Simulation summary

Within r2SCAN, Ag2Mn2AlS6 (C2/m, no. 12) is found to have a saturation magnetization of 0.40 T and a DOS spin polarization at EF of 100 %.

Within r2SCAN, Y5Ga2 (C2/c, no. 15) is found to have a saturation magnetization of 0.17 T and a DOS spin polarization at EF of 67 %.

Within r2SCAN, Eu2MgWO6 (I4/m, no. 87) is found to have a saturation magnetization of 1.34 T.

V12AlSb3 (Pmmm, no. 47) was studied in r2SCAN, where its saturation magnetization equals 0.047 T and its DOS spin polarization at EF equals -19 %.